DFT-r2SCAN gives Sc on Al's site in alpha-Al2O3 (space group R-3c) (charge -1, 1 unpaired electron) a Sc displacement from the ideal lattice site of 0.17 Å.